DFT results

We ran PBEsol on half-Heusler MnPdSb and found that its lowest optical phonon at the zone centre (negative if imaginary) is 159.7 cm⁻¹.